Computed values

compound; symmetry; case; theory; remark; result
triclinic TaW; No. 2; neutral tungsten-site vacancy (site 4 of 4), 32 atoms/cell; vdW-DF; -; electronic density of states near the Fermi level (within about 0.4 eV) 0.818 states/eV per atom
hexagonal Ca3Mg4; No. 176; -; HSEsol; -; electronic density of states near the Fermi level (within about 0.4 eV) 0.625 states/eV per atom
orthorhombic Y8TeSeS6; No. 71; -; PBEsol; -; "electronic density of states near the Fermi level (within about 0.4 eV) 0.382 states/eV per atom; Y4SeS3–Y4TeS3 mixing energy (Cmmm endmembers as reference) 3.464 meV per atom"
trigonal Y3PdIn5; No. 157; -; LDA; -; electronic density of states near the Fermi level (within about 0.4 eV) 0.376 states/eV per atom
tetragonal AgTeCl2F4; No. 139; -; HSE06; -; electronic density of states near the Fermi level (within about 0.4 eV) 0.145 states/eV per atom
1T-SiTe2; No. 164; lead dopant on a silicon site, on 1 of 9 sublattice sites; rSCAN; -; electronic density of states near the Fermi level (within about 0.4 eV) 0.411 states/eV per atom
hexagonal MgZr6Sn; No. 187; -; vdW-DF-C09; -; electronic density of states near the Fermi level (within about 0.4 eV) 0.928 states/eV per atom
hexagonal Cd3Y3Au2Ag; No. 189; -; LDA; -; electronic density of states near the Fermi level (within about 0.4 eV) 0.674 states/eV per atom
CaFe6Ge6; P6/mmm; Ru substituting for Fe, 1 in 18; PBEsol; doubtful; "electronic density of states near the Fermi level (within about 0.4 eV) 0.706 states/eV per atom; spin polarization near the Fermi level -1.77 %; net spin magnetic moment per cell 0.877 Bohr magnetons; maximum site-projected spin moment 1.753 Bohr magnetons"
monoclinic CaAg6In6; No. 12; zinc dopant on a silver site (site 1 of 2), on 1 of 12 sublattice sites; r²SCAN; -; electronic density of states near the Fermi level (within about 0.4 eV) 0.309 states/eV per atom
monoclinic FeCo2AlC; No. 10; molybdenum dopant on an iron site, on 1 of 6 sublattice sites; PBEsol; -; "electronic density of states near the Fermi level (within about 0.4 eV) 0.844 states/eV per atom; spin polarization near the Fermi level -19.35 %; net spin magnetic moment per cell 7.005 Bohr magnetons; maximum site-projected spin moment 0.534 Bohr magnetons"
cubic NiCo3; No. 221; -; LDA; -; "electronic density of states near the Fermi level (within about 0.4 eV) 1.181 states/eV per atom; spin polarization near the Fermi level -57.76 %; maximum site-projected spin moment 1.621 Bohr magnetons"